Computed values

According to DFT (r2SCAN), a neutral missing Al atom (V_Al) (next to 10 Al and 2 Cr) in Al7Cr (#225) (32-atom supercell, Al-rich conditions) (remark: doubtful) has an E_form of 1.0 eV.
At the MACE-MPA-0 (machine-learned potential) level, neutral antisite Ga on the Ge sublattice (Ga_Ge) (5-fold site) in AgBa2Ga4Ge3 (#115) (30-atom supercell, elemental reference states) shows an E_form of -0.2 eV.
At the N12 level, a neutral Zn self-interstitial (Zn_i) in AgBa2Zn3 (#69) (24-atom supercell, elemental reference states) (remark: doubtful: it includes the strain energy of another functional's geometry) shows an E_form of 0.8 eV.
At the DFT-PBEsol level, a neutral Ag-on-Ir antisite (14-fold site) in Sc4Ir3Ag (R-3m) (32-atom cell, from the pure elements) shows an E_form of 1.4 eV.